[PET-OMAD-S (machine-learned potential)] Ta5MoN6 (#174): ΔH_f = -1.17 eV per atom
[DFT-HSE06] TiMoN (#74): Θ_D (elastic) = 549.6 K
[DFT-PBEsol] AgCuHgSnTe4 (#82), at 4 GPa: lowest zone-center optical phonon frequency (negative if imaginary) = 13.73 cm^-1
[r²SCAN+SOC] AuCuSn (#44): cell volume per atom = 19.3 Å³/atom
[r²SCAN+rVV10] CuAgZnSiSTe3 (P1): computed bandgap = 0.60 eV
[DFT (LDA)] MgGeZn3O5 (Imm2), on the lattice of MgCdZn3O5: density of states within about 0.2 eV of the Fermi energy = 0.058 states/eV per atom
[LC-ωPBE] Rb2VF4 (#139), -1% biaxial strain in the (001) plane: magnetization M = 0.00 μB/atom
[DFT-r2SCAN] Al3GaN2As2 (#35): cell volume per atom = 15.8 Å³/atom
[DFT-PBEsol] Ca2YLuCo4Ge4 (#12): density of states within about 0.4 eV of the Fermi energy = 0.784 states/eV per atom, maximum zone-centre vibrational frequency of the computational cell = 255.3 cm^-1
[DFT-HSE06] Si3GeO8 (Pmmm): lowest zone-center optical phonon frequency (negative if imaginary) = 203.1 cm^-1
[DFT-HSE06] KZn2BO3Cl2 (#155): computed smallest direct gap = 5.974 eV
[SevenNet-0 (machine-learned potential)] Ba2ScBiO6 (#148), -1% biaxial strain in the (0001) plane (remark: doubtful): lowest zone-center optical phonon frequency (negative if imaginary) = -36.27 cm^-1